First-principles data

In₄SbAs₃ (P-43m, no. 215)
functional: RPBE+D3
mixing energy relative to InAs and InSb in the F-43m structure: 15.89 meV/atom